Computed values

Ag at the Σ5 (210)[001] symmetric tilt grain boundary in fcc Cu, 1.17 solute atoms per nm² by RPBE (remark: the same calculation in r2SCAN missed its lab check) -> segregation energy at the most favorable segregation site, referenced to the lowest-energy bulk Cu site (negative means segregation is favorable) -0.49 eV